First-principles data

- CaAu (space group Pnma): DFT (r2SCAN) formation enthalpy -0.9 eV per atom
- Ca2LaRuO6 (space group Pc): DFT (r2SCAN) m$_{e}$* 8.50 m₀
- Cu$_{2}$K$_{2}$MgSe$_{4}$ (space group C2/m, No. 12): DFT (r2SCAN) interband ε$_{2}$ at 0.5 eV 17, interband ε$_{2}$ at 0.75 eV 4.7, interband ε$_{2}$ at 1 eV 2.7, interband ε$_{2}$ at 1.25 eV 1.8, interband ε$_{2}$ at 1.5 eV 1.7, interband ε$_{2}$ at 2 eV 0.70
- BPTa$_{4}$ (space group P4/mcc, No. 124): DFT (r2SCAN) worst-axis ρ$_{0λ}$ 22.8 ×10⁻¹⁶ Ω m²
- PbH2F6 (space group C2/c): r²SCAN+rVV10 m$_{e}$* 0.77 m₀
- AsBiS$_{3}$ (space group Pnma, No. 62): r²SCAN+rVV10 C11 25.3 GPa, C12 17.7 GPa, C13 20.0 GPa, C22 98.9 GPa, C23 20.6 GPa, C33 53.4 GPa
- S$_{4}$Sc$_{2}$Zn (space group Pnma, No. 62): DFT (r2SCAN) average Zn Bader charge 0.95 e, average Sc Bader charge 1.91 e, average S Bader charge -1.19 e
- Cu$_{5}$FePd$_{6}$ (space group Cmmm, No. 65): DFT (r2SCAN) density of states at the Fermi energy 0.30 per eV per atom
- AgGaGeSe$_{4}$ (space group I$\bar{4}$, No. 82): r²SCAN + spin-orbit coupling bandgap (r2SCAN, SOC included) 1.59 eV; vs expt.: AgGaGeSe4 (tetragonal): band gap = 2.27 eV
- AlCu$_{5}$Zn (space group Cmcm, No. 63): DFT (r2SCAN) intensity reflection coefficient at 450 nm 49 %, intensity reflection coefficient at 550 nm 72 %, intensity reflection coefficient at 633 nm 79 %, intensity reflection coefficient at 650 nm 80 %
- AsMnSe$_{4}$ (space group C2/m, No. 12): r²SCAN+rVV10 μ$_{0M}$ 0.21 T, spin polarisation at the Fermi level -28 %
- C9H10ClNO5S (space group P-1): r²SCAN+rVV10 formation enthalpy -0.3 eV per atom